{"formula": "GaP", "sg": "F-43m", "case": "Cu on Ga's site at the P core of the 30° Shockley partial, Burgers vector 1/6⟨112⟩, line along ⟨110⟩, glide plane (111), core structure: glide set, with its core atoms paired along the line, one defect per 15.4 Å of line", "xc": "r2SCAN", "shortest interatomic distance from Cu in the bulk crystal (charge state -2) [angstrom]": 2.26, "Löwdin atomic charge on Cu in the bulk (q = -2) [e]": 0.78}
{"formula": "GaN", "sg": "P6_3mc", "case": "interstitial Cu at the threading screw (c-type) dislocation, b = [0001], u = [0001], lowest-energy core of those found, linear defect density 1/(10.4 Å)", "xc": "r2SCAN", "shortest interatomic distance from Cu in the bulk crystal (charge state +1) [angstrom]": 1.99, "Löwdin atomic charge on Cu in the bulk (q = +1) [e]": 0.98}